Simulation summary

BaMgAu₂ (R-3m)
functional: PBEsol
remark: without LO-TO splitting
highest-frequency Γ mode without LO–TO splitting: 255 cm⁻¹

Pd₅Ni (10-10) surface (R32), 4.0 Å thick film
functional: r²SCAN
average nearest-neighbor distance: 2.538 angstrom
separation of the film's two opposite outermost atomic planes: 2.751 angstrom
closest atom–atom distance: 2.386 angstrom

VRuTe₃ (R-3)
functional: PBEsol+SOC
magnetic moment per atom: 0.31 Bohr magnetons per atom

Ba₂MgSeO₆ (110) surface (Fm-3m), 5.6 Å thick film
functional: SOGGA
calculated min. direct gap: 1.423 eV

AgCuIn4 (Fmmm)
functional: LDA
average DOS within approximately ±0.4 eV of the Fermi level: 0.357 states/eV per atom

NaO (11-20) surface (P6₃/mmc), 9.2 Å thick film
functional: HSE06
E_surf: 0.74 J/m2

Ga6N3PAs2 (P31m)
functional: PET-OMAD-S (machine-learned potential)
isotropic shear modulus μ (Hill approximation): 42.74 GPa
Hill Young's modulus E_H: 112.0 GPa
stiffness matrix element C11: 147.9 GPa
stiffness matrix element C12: 73.23 GPa
stiffness matrix element C13: 57.11 GPa
stiffness matrix element C33: 220.9 GPa

Ca2Sn3O8 (C2/m), Ga substituting for Sn (site 1 of 2), 1 in 6
functional: r²SCAN
substitution energy E_sub: 1.83 eV

Ti₂NbSn (110) surface (Cmcm), 10.4 Å thick film
functional: r²SCAN
work function φ: 4.17 eV

AgInS₂ (100) surface (Pmn2₁), 4.1 Å thick film
functional: PBEsol+D3(BJ)
ionization potential: 5.50 eV

cubic BaSnO₃, scandium incorporated on the tin sublattice, sublattice concentration 1/8
functional: r²SCAN
remark: doubtful
net spin magnetisation per cell: 0.335 μ_B
largest atomic spin magnetic moment: 0.027 μ_B

HfSeH₂ (R3m), neutral hydrogen vacancy (site 2 of 2), 32-atom supercell
functional: DD-PBE0
remark: doubtful
net spin magnetisation per cell: 0.500 μ_B
largest atomic spin magnetic moment: 0.027 μ_B

SrCaNI (P63mc), neutral N vacancy, 32-atom cell
functional: DD-RSH-CAM
calculated max. energy gap near E_F: 0.814 eV
calculated E_gap (HOMO-LUMO): 0.788 eV
net spin magnetisation per cell: 1 μ_B
largest atomic spin magnetic moment: 0.071 μ_B

La₃Co₃Sb (P6₃/m), bismuth incorporated on the antimony sublattice, sublattice concentration 1/4
functional: PBEsol
substitution energy E_sub: 0.33 eV

La₂NiCuGe₂ (P-6m2)
functional: SevenNet-l3i5 (machine-learned potential)
bulk modulus B: 80 GPa

Hf₄O (010) surface (Fdd2), 13.9 Å thick film
functional: PBEsol
work function φ: 3.49 eV

Ag₃AsO₄ (P-43n), iron incorporated on the arsenic sublattice, sublattice concentration 1/4
functional: r²SCAN
a: 6.113 angstrom
average distance from the dopant site to its 4 nearest neighbors: 1.739 angstrom
per-atom volume change ΔV/V_0: -1.277 %

SrTiIr (P4/nmm), V substituting for Ti, 1 in 8
functional: OFR2
average DOS within approximately ±0.4 eV of the Fermi level: 0.917 states/eV per atom

LiF₂H (R-3m), neutral lithium vacancy, 32-atom supercell
functional: PBEsol0
calculated E_gap (HOMO-LUMO): 0.000 eV
net spin magnetisation per cell: 1 μ_B
largest atomic spin magnetic moment: 0.150 μ_B

YScAg₄ (Cmmm), neutral silver vacancy (next to 5 Ag, 2 Sc and 3 Y), 36-atom host supercell, chemical potentials taken from the elemental phases
functional: HSE06
remark: doubtful: it includes the strain energy of another functional's geometry
defect formation energy: 1.25 eV

AlPS₄ (C2/m), sheet, number of layers: 2
functional: HLE16
average electron effective mass: 0.61 m0

Ag4SnSe5 (I4/m)
functional: HSE06
calculated energy band gap: 0.00 eV

In₂Al₂N₃P (Pm)
functional: r2SCAN+SOC
average DOS within approximately ±0.4 eV of the Fermi level: 0.041 states/eV per atom

La₃MnGaS₇ (P6₃), selenium incorporated on the sulfur sublattice (site 1 of 3), sublattice concentration 1/14
functional: PBEsol
remark: not the ground state
net spin magnetisation per cell: 10 μ_B
largest atomic spin magnetic moment: 4.187 μ_B